Calculated properties

crystal & system & functional & remark & result \\
\hline
Ge at the fcc Rh Σ5 (210)[001] symmetric tilt GB & Rh substitutional site, 1.1 Å off the boundary plane, 1 solute/0.81 nm² & r2SCAN & this method missed its lab check & E$_{seg}$ vs. substitutional solute in bulk Rh (E$_{seg}$ < 0: segregation favored) -0.83 eV \\
Mg at the coincidence interface of Rh(111) with Ta-terminated WC-type TaN(0001) & one solute atom per 1.00 nm², matched at 16:13 surface cells, rotated by 13.9°, TaN strained by 1.5% and 1.5% & PBEsol & not checked against measurements; an idealized interface, with no sites tried inside the TaN & E$_{seg}$,min (from a bulk Rh substitutional site, negative if bound) -0.17 eV \\
interfacial Mg in the Rh(111)/bcc-Ta(110) coincidence-lattice supercell & area per solute 0.75 nm², surface cell ratio 6:5, relative rotation 19.5°, residual Ta strain -0.4% / -2.4% & PBEsol & not checked against measurements; an idealized interface, with no sites tried inside the Ta & E$_{seg}$,min (from a bulk Rh substitutional site, negative if bound) -0.17 eV \\
Ge at the coincidence interface of Rh(111) with Ti-terminated TiN(111) & substituting on the most compressed Rh site, one solute atom per 1.00 nm², matched at 16:13 surface cells, rotated by 13.9°, TiN strained by -0.4% and -0.4% & r2SCAN & not checked against measurements; an idealized interface, with no sites tried inside the TiN & E$_{seg}$ vs. substitutional solute in bulk Rh (E$_{seg}$ < 0: segregation favored) 0.03 eV \\